Calculated properties

We ran r²SCAN+D4 on a sheet of GaAlSe3 (Cmc21) (1 layer) and found that its E_vac − E_CBM is 3.89 eV. When a thin (010)-oriented layer of MgCdHgS3 (t_film ≈ 8 Å, surface ∥ parent {100}_tet) is calculated with HISS, the E_vac − E_CBM is 3.92 eV. We ran HSE on the (010) surface of La2ZnTiO6 (P21/c) (8.4 Å film) and found that its E_vac − E_CBM is 2.03 eV. When a (100)-oriented surface of ordered Mg0.4Cd0.6Te (I-4m2) (t_film = 9.2 Å) is calculated with GGA-PBEsol, the E_vac − E_CBM is 3.74 eV. When a (001)-oriented surface of BaScTe3 (C2/m) (t_film = 8.1 Å) is calculated with GGA-PBEsol, the E_vac − E_CBM is 4.30 eV. We ran HISS+SOC on a (010)-oriented surface of Na2TlAs (P21/m) (t_film = 11.3 Å) and found that its E_vac − E_CBM is 2.86 eV. When a 2D form of germanium(II) selenide is calculated with GGA-PBEsol (remark: doubtful), the E_vac − E_CBM is 3.47 eV. When a (11-20)-oriented surface of Sr2BiI (R-3m) (t_film = 9.7 Å) is calculated with HSEsol, the E_vac − E_CBM is 2.71 eV.